Calculated properties

[DFT-r2SCAN] Al1 Fe1 Mg1 Nb1 in #216: formation energy = 0.01 eV/atom
[HISS] C8H8BrNSe2 in #4 (remark: doubtful): hole mass (harmonic mean over directions) = 3.012 m_e
[DFT (LDA)] Hf1 S2 Se2 Ta1, nanosheet, strained +4.8% along both in-plane axes: work function = 5.24 eV
[PET-MAD-S 1.6 (machine-learned potential)] Br3 Ca2 Cl4 Cs4 I1 in #38, +1% [010] uniaxial strain: volume = 38.9 Å³/atom
[revM11] K3 Se1 Ta1 Te3 in #160, +0.5% [0001] uniaxial strain: calculated band gap = 6.28 eV
[SevenNet-l3i5 (machine-learned potential)] Fe2Pt3Ni7 in C2/m: formation energy = -0.14 eV/atom
[mBJ] In6 O12 W1 in #148, applied [1-100]–[0001] shear of +3.6% (remark: doubtful): hole mass (harmonic mean over directions) = 2.496 m_e
[DFT-PBEsol] Al2 Co2 Ni1 Ru3 in #123: density of states within about 0.2 eV of the Fermi level = 0.889 states/eV per atom, spin polarisation near the Fermi level = -8.95 %, largest spin moment on one atom = 0.979 μB